DFT results

TaMoSi, film, in (010) orientation,, t_film ≈ 12 Å, surface ∥ parent {100}_tet, V replacing the outermost Ta by r²SCAN (remark: doubtful) => electron work function 4.0 eV
(1 1 0) CoCu₃Al₄ surface in No. 123, 4.1 Å thick layer by WC => electron work function 4.5 eV
(0 1 0) Sr₂Ir₂Sn surface in No. 15, 9.1 Å thick layer by HSE06 => electron work function 3.3 eV
SnTe3 in P4/nmm, (100) surface, 11.0 Å film by r2SCAN+SOC => electron work function 4.5 eV
TiSe₂ in No. 194, ultrathin sheet, 3-layer stack by HSE12s => electron work function 5.4 eV
(1 0 0) SrHfIr₂Al surface in No. 119, 8.5 Å thick layer by HLE17 => electron work function 3.9 eV
(1 0 0) Cu₃Al₅ surface in No. 12, 9.2 Å thick layer by AM05 => electron work function 4.2 eV
bowieite (Rh₂S₃), (0 1 0) surface plane, 8.9 Å thick layer by r²SCAN => electron work function 5.6 eV
(1 0 0) Ag₅Se₂S surface in No. 44, 10.9 Å thick layer by r²SCAN (remark: doubtful: the cells may differ in a second way, such as a distortion that only some of them made, so their differences needn't come from the stated change) => electron work function 5.5 eV
Pd6Zn2B, (111) film, about 9 Å thick (on the ordered crystal's own axes), with Rh for the outermost Pd by HSE12s => electron work function 4.7 eV
ordered Hf₀.₈Ti₀.₂S₀.₂Se₁.₈, neutral missing Hf atom (VHf) (site 1 of 4) in a sheet, cell size N_atoms = 30 by r²SCAN (remark: doubtful) => electron work function 6.1 eV
NbPdSi in Pnma, (010) surface, 5.6 Å film by optB88-vdW => electron work function 4.7 eV
LaPdAuGe2 in P4/nmm, (100) surface, 6.6 Å film by HSE12 => electron work function 4.1 eV
(0 1 0) V₅Mo surface in No. 12, 8.5 Å thick layer by r²SCAN => electron work function 4.8 eV
(1 0 0) Pd₅Au surface in No. 12, 4.5 Å thick layer by MVS => electron work function 5.2 eV
BaMgAuZn in R3m, (11-20) surface, 7.0 Å film by HSE06 => electron work function 2.9 eV
(1 0 0) Hf₂CuGe₂ surface in No. 12, 8.9 Å thick layer by TASK => electron work function 3.8 eV
Ba2Mg2ScBi4 in C2/m, (001) surface, 21.6 Å film by mBEEF => electron work function 2.8 eV
La₂GeI₂, Se atom occupying an I lattice site (SeI) in a sheet, 1-in-14 replacement by vdW-DF3-opt1 (remark: doubtful) => electron work function 5.0 eV
(1 0 0) Hf₂ZrNbN₄ surface in No. 119, 4.5 Å thick layer by PBEsol => electron work function 2.8 eV
(1 0 0) Y₂Sc₂Ge₂N surface in No. 139, 10.6 Å thick layer by r²SCAN => electron work function 3.4 eV
(10-10) Ti₂Ni₃Cu₃ surface in No. 155, 3.9 Å thick layer by HISS => electron work function 3.9 eV
(3 1 1) Ra₂Si surface in No. 225, 9.7 Å thick layer by HLE17 => electron work function 2.1 eV
MnNiSTe in R3m, sheet, 1 layer by r2SCAN+rVV10 (remark: doubtful) => electron work function 4.9 eV